Simulation summary

compound, symmetry, case, functional, surface energy γ [J/m2]
cubic Co4Ga3Ge, Im-3m, "(110) surface, spin-paired calculation", DFT (r2SCAN), 1.14